First-principles data

formula; space group; case; functional; remark; result
C1 Ce3 I5 (011); P-1, #2; outermost layer I, subsurface I, I, Ce, Ce and CeI; r²SCAN; -; μ_loc (topmost Ce atoms) 1.14 Bohr magnetons
Fe5B6; Cmmm; (010) surface, ending in half a plane of Fe over B; r²SCAN; -; μ_loc (topmost Fe atoms) 2.19 Bohr magnetons
La5Pb3; P63/mcm; (10-10) surface, ending in Pb over La; r²SCAN; -; μ_loc (topmost La atoms) 0.38 Bohr magnetons
Ca1 Mo1 O3 (010); P21/c, #14; outermost layer 2 O, subsurface O; r²SCAN+U; -; μ_loc (topmost Mo atoms) 0.87 Bohr magnetons
Fe1 K1 Na2 O3 (001); Pnma, #62; outermost layer 2 Na, subsurface O; r²SCAN+U; -; μ_loc (topmost Fe atoms) 3.62 Bohr magnetons
AuCu3-type NpPd3 (110); -; outermost layer a half-occupied layer of Pd, subsurface NpPd; r²SCAN; -; μ_loc (topmost Np atoms) 3.62 Bohr magnetons
O4 V1 Zr1 (001); C2/m, #12; outermost layer O, subsurface O and ZrV; r²SCAN+U; -; μ_loc (topmost V atoms) 0.70 Bohr magnetons
Ag2 O7 P2 (001); C2/m, #12; outermost layer a half-occupied layer of Ag, subsurface 2 O; r²SCAN; -; μ_loc (topmost Ag atoms) 0.40 Bohr magnetons
C1 Co2 Ga2 La2 (001); C2/m, #12; outermost layer La, subsurface Ga; r²SCAN; -; μ_loc (topmost Co atoms) 0.93 Bohr magnetons
Fe1 Mo1 O7 V1 (101); P-1, #2; outermost layer O (out of FeO2), subsurface Mo, 2 O, O, FeO (out of FeO2) and 2 O; r²SCAN+U; -; μ_loc (topmost Fe atoms) 3.91 Bohr magnetons
Ce2 Cr1 N3 (001); Immm, #71; outermost layer N, subsurface Ce; r²SCAN; -; μ_loc (topmost Cr atoms) 2.05 Bohr magnetons
double perovskite NaLa2OsO6 (11-3); -; outermost layer O, subsurface 2 O; r²SCAN; -; μ_loc (topmost Os atoms) 1.17 Bohr magnetons
Ce3 Sb5 Ti1 (10-10); P63/mcm, #193; outermost layer Ce, subsurface Sb; r²SCAN+rVV10; -; μ_loc (topmost Ce atoms) 0.93 Bohr magnetons
O4 V1 Yb1 (110); I41/amd, #141; outermost layer a half-occupied layer of O, subsurface a half-occupied layer of YbV, a half-occupied layer of O and 2 O; r²SCAN; -; μ_loc (topmost Yb atoms) 0.91 Bohr magnetons
Ca2CrTaO6; P21/c; (10-1) surface, ending in 2 O over O; r²SCAN+U; -; μ_loc (topmost Cr atoms) 2.23 Bohr magnetons
Er1 Mn2 (10-10); P63/mmc, #194; outermost layer Er2Mn, subsurface Mn; r²SCAN; 4f moments left out; μ_loc (topmost Mn atoms) 4.05 Bohr magnetons